Computed values

Ge [Fd-3m], inclusion of four hexagonally stacked layers on (111), both faces together
functional: HSE06 on r²SCAN geometries
remark: not checked against measurements
fault energy: 144 mJ/m²

model SiOCH: methylated a-SiO2, 2.8 Si-CH3 nm⁻², 1.4 OH nm⁻², reaction C8H18O3P* + H2 → OctPO3H2 + H* at a full inhibitor layer of octylphosphonic acid (bound by OctPO3H2 + OH* → PC8H18O3* + H2O; 0.7 per nm²), 1.45 nm² supercell
functional: r²SCAN+rVV10
remark: one patch of a glass that a learned potential made; the slab may have a lower form
length of the new H-Si bond in the product: 1.47 Å